Simulation summary

formula & space group & method & remark & hole effective mass (harmonic mean over directions) [m0] \\
\hline
AgGaSeTe & Cc & PW91 & doubtful: the gap is so narrow that the bands may be inverted & 0.088 \\